Simulation summary

a-InGaZnO4 obtained at a quenching rate of 270 K ps⁻¹, O atom (bonded to 1 In, 1 Ga and 2 Zn; 2.56 Å from the defect) at an O vacancy (charge +2; the missing O was bonded to 1 In and 2 Zn; nearest metals Zn at 1.9 Å, Zn at 2.3 Å, In at 2.4 Å, Zn at 3.3 Å and In at 3.3 Å); HSE06 on r2SCAN geometries (remark: such values missed their lab check; a learned potential made the glass); ¹⁷O quadrupole coupling constant (C_Q) 3.59 MHz
isolated neutral Ti–In atom pair, lowest electronic state found, relative to the separate atoms; scalar-relativistic CCSD(T) (remark: not checked against measurements); interaction potential at an internuclear distance of 2.2 Å 0.776 eV; interaction potential at an internuclear distance of 2.4 Å -0.135 eV
a-HfO2 with OH coverage of 6.7 nm⁻², N atom (bonded to C and N, and to Hf of the surface) of intact adsorbed 1,2,4-triazole, coverage 0.84 per nm²; r2SCAN ΔSCF on r2SCAN+rVV10 geometries (remark: not checked against measurements; one small patch, and a learned potential made the glass); core-level N 1s binding-energy shift (relative to N bonded to C and N in gaseous triazole) -0.64 eV; initial-state part of the N 1s shift (relative to N bonded to C and N in gaseous triazole) 0.89 eV; final-state (screening) part of the N 1s shift (relative to N bonded to C and N in gaseous triazole) -1.53 eV
clean GaN(0001)-2×2 with Ga adatoms, band of the Ga-H stretch of GaH bonded to three N (one mode per cell) at the reacting site after the step H2(g) → H* + H* (at an adatom and the nearest rest atom (bare Ga and bare Ga)), 1.0 nm² cell; DFT (PBEsol) (remark: the product may have lower forms); mean bond length ⟨r⟩ of the stretching bonds 1.557 Å
amorphous Ta2O5 with 4.7 OH per nm², reaction [C2H5O]* + Hf(NMe2)4 → NMe2* + [C2H5O]Hf(NMe2)3 (Hf(NMe2)4 = tetrakis(dimethylamido)hafnium) at a full inhibitor layer of ethanol (bound by EtOH + OH* → C2H5O* + H2O; 4.7 per nm²), 1.27 nm² cell; r2SCAN+rVV10 (remark: not checked against measurements; one patch of a glass that a learned potential made; the slab has a lower form); overall energy change of reaction from isolated reactants to isolated products -0.20 eV
gaseous TiF2(OH)⁺, cation of: difluoro(hydroxo)titanium; ωB97M-V//ωB97X-D3(BJ); ground-state 2S + 1 value 1
COOH(ads) on Ru(10-11); rev-vdW-DF2 (remark: this method missed its lab check); E_form (ref. H2O(g), CH4(g), H2(g)) 0.77 eV
the aqueous cleavage of the Si-O bond of Si(OH)3-OSiH3 (a cluster model of SiO2) by HF, 6 further explicit waters, etchant at 1 mol/L, associative path; PBE0-D3(BJ)/SMD//B3LYP-D4 (remark: this method missed its lab check; in ωB97M-V/SMD it lies below a neighboring minimum, so is no barrier from that side); G(TS3, Si-O breaking) − ΣG(isolated reactants) at 25 °C 46.9 kJ mol⁻¹
substitutional N on the O site in amorphous In-Zn-O (In:Zn = 5:1), at an O site originally bonded to Zn at 1.97 Å, Zn at 2.01 Å, In at 2.16 Å, In at 2.18 Å, Fermi level at the conduction band minimum, against ½N2 and ½O2; r2SCAN meta-GGA (remark: a learned potential made the glass; not checked against measurements, and a related check on crystals missed; a single hole may be bound too weakly; one site in one model); formation energy in charge state 0 4.75 eV
In-Ga-Zn oxide (amorphous, 2:1:1 metal atomic ratio), O atom (bonded to 1 In, 1 Ga and 2 Zn; to 1 In, 1 Ga and 1 Zn without the defect; 3.23 Å from the defect) at an O vacancy holding one H (charge -1; as H on metal; the missing O was bonded to 1 In, 1 Ga and 1 Zn; nearest metals Zn at 1.9 Å, In at 2.2 Å, Ga at 2.4 Å, Ga at 3.0 Å and Ga at 3.4 Å); HSE06 on r2SCAN geometries (remark: such values missed their lab check; a learned potential made the glass; metals trap two of the electrons, and in HSE06 such forms are almost never as stable as charge +1; includes a lasting rearrangement of the glass); ¹⁷O quadrupole coupling constant (C_Q) 4.03 MHz
amorphous indium-zinc oxide (1:1 In:Zn), In atom (neighbours O at 2.15, 2.16, 2.20, 2.25, 2.25 and 2.27 Å; nearest metal Zn at 3.02 Å; 3.97 Å from the defect) at interstitial H (charge 0; as H on metal; nearest metals Zn at 1.6 Å, Zn at 1.9 Å, In at 2.4 Å, Zn at 3.1 Å and Zn at 3.2 Å); LAK on r2SCAN geometries (remark: a learned potential made the glass; the structure isn't a minimum in HSE06; this form is never the stable one in HSE06); l = 0 component of the spin population in the atom's PAW augmentation sphere -0.001 electrons; spin-up minus spin-down p occupancy of the atom's PAW sphere -0.001 electrons; nd↑ − nd↓ in the atom's PAW sphere 0.001 electrons
otherwise H-passivated Si(110) surface, reaction Si2H5* → SiH* + SiH4(g) (elimination from an adsorbed fragment; the group's SiH3 leaves with one of its own H atoms) at two bonded surface atoms (Si-Si2H5 and Si-H), 1.25 nm² cell; ωB97M-V//r2SCAN+rVV10 with a CCSD(T) cluster correction (remark: not checked against measurements); reaction energy to the separated products 2.28 eV
Sb-substituted polar orthorhombic Hf0.5Zr0.5O2 with Sb on 6.25% of cation sites and 1.56% of the O sites vacant to compensate it, stress-free, one quasi-random Hf15Zr15Sb2O63 cell; HSE06 on r2SCAN+rVV10 geometries (remark: not checked against measurements); calculated bandgap (counting any defect levels) 3.30 eV
isolated Al atom on free-standing monolayer octahedral (1T) PtSe2 with one Pt site vacant, where it lands from above, in a periodic sheet of 47 atoms; HSE06+rVV10 on r2SCAN+rVV10 geometries; highest occupied molecular orbital (HOMO) energy with respect to the vacuum on the atom's side of the sheet -5.16 eV; E_LUMO − E_vac (atom side) -4.52 eV
decomposition of surface-bound NCCN to 2 surface-bound CN fragments on the Ir(211) facet; optB88-vdW//rev-vdW-DF2 (remark: not checked against measurements); energy of reaction with all species adsorbed separately -1.24 eV
α-cristobalite SiO2(101) with 4.9 Q³ silanols/nm², N atom (in C9H27N3Sn; bonded to H, 2 C and Sn) of reacted Sn(iPr)(NMe2)3 (turned into C9H27N3Sn (with H2 from the slab, on O)), coverage 0.61 per nm²; r2SCAN ΔSCF on r2SCAN+rVV10 geometries (remark: not checked against measurements; other products may be lower); core-level N 1s binding-energy shift (relative to N bonded to 2 C and Sn in gaseous Sn(iPr)(NMe2)3) 3.12 eV; initial-state part of the N 1s shift (relative to N bonded to 2 C and Sn in gaseous Sn(iPr)(NMe2)3) 3.37 eV; final-state (screening) part of the N 1s shift (relative to N bonded to 2 C and Sn in gaseous Sn(iPr)(NMe2)3) -0.25 eV
amorphous Si3N4 with 4.3×10¹⁴ cm⁻² NH2 and 4.3×10¹⁴ cm⁻² NH, reaction [C4H10O3Si]H* + HfCl4 → [C4H10O3Si]HfCl3* + HCl at a full inhibitor layer of butyltrihydroxysilane (bound by Si(nBu)(OH)3 + NH2* → SiC4H11O3* + NH3; 3.4 per nm²), less one molecule per cell,, 1.16 nm² cell, gas at 10 Pa; transition-state theory on r2SCAN+rVV10 (remark: not checked against measurements; its edge-sharing tetrahedra may be unusually reactive; one patch of a glass that a learned potential made; the reference layer relaxed to a lower form; the slab has a lower form; with estimated vibrations); Ea,des of the gaseous product at 250 °C (Arrhenius) 0.32 eV; log10 of the attempt frequency for desorption of the volatile product in s⁻¹ at 250 °C 15.8; log10 of the desorption rate constant of the gaseous product in s⁻¹ at 250 °C 12.7
180° domain wall on the (10-10) plane in wurtzite Al0.667Y0.333N, the zigzag inversion boundary IDB*, one random arrangement of 216 sites; LDA on r2SCAN+rVV10 geometries (remark: not checked against measurements); areal energy density of the domain wall 130 mJ/m²; average activation energy per unit wall area for moving a flat domain wall by one step 338 mJ/m²
gas-phase dissociation Ru(EtCp)Me → Ru(EtCp) + CH3; PBE0-D3(BJ)//ωB97X-D3(BJ) (remark: not checked against measurements); energy required to break the bond at T = 0 K 2.93 eV
bare MgO (100) substrate, surface Mg atom (bonded to 5 O; 2.2 Å below the adsorbate-free surface's top heavy atom) beside intact adsorbed ZrCp(NMe2)3, coverage 0.71 per nm²; r2SCAN on r2SCAN+rVV10 geometries (remark: a bond of the surface opens); Bader effective charge of magnesium in the ground state 1.66 e; net Bader charge of the core-ionized magnesium atom, core-hole charge included 2.25 e
RhCl(PF3)2 + Si → Rh(PF3)2 + SiCl reaction with all species adsorbed on Rh(211); harmonic transition-state theory on r2SCAN+rVV10//rev-vdW-DF2 (remark: the same calculation in rev-vdW-DF2 missed its lab check on barriers; the barrier may be far too high, as the path may not begin at the reactant's lowest pose; only an estimate, as no saddle converged; the slab's lower magnetic state isn't used; further bonds break past the saddle); log₁₀(k_−1/s⁻¹), reverse step, per site with θ = 1 for each reacting adsorbate, T = 300 °C -0.4
amorphous Ga2O3, Ga atom (neighbours O at 1.84, 1.85, 1.86 and 1.88 Å; nearest metal Ga at 3.10 Å; 4.0 Å from the defect) at an O vacancy (charge +1; the missing O was bonded to 3 Ga; nearest metals Ga at 1.7 Å, Ga at 1.9 Å, Ga at 2.0 Å, Ga at 3.1 Å and Ga at 3.4 Å); LAK on r2SCAN geometries (remark: a learned potential made the glass; this form is never the stable one in HSE06); l = 0 component of the spin population in the atom's PAW augmentation sphere 0.006 electrons; spin-up minus spin-down p occupancy of the atom's PAW sphere 0.005 electrons; nd↑ − nd↓ in the atom's PAW sphere 0.000 electrons
4H-SiC (P63mc) with P on 2.08% of the Si sites (1.0×10²¹ cm⁻³), periodic array of neutral dopants, site beside 4 C (quasi-cubic), at the undoped r2SCAN lattice, site symmetry 3m, no spin-orbit coupling; HSE06 on r2SCAN geometries (remark: this method missed its lab check; another form is close in energy, and other methods may prefer it); cc component of the optical mass tensor for undoped host bands rigidly filled to the same electron density 0.616 m0; free-carrier optical mass for light polarized perpendicular to c (rigid-band host, equal electron concentration) 0.364 m0
Σ3 (110) twist grain boundary in bcc Nb; LAK + Landauer transport (remark: the same calculation in r2SCAN missed its lab check); specific resistance 0.487 fΩ m²; average reflection probability R 47.3 %; G/A (Landauer) 0.9721 ×10¹⁵ S/m²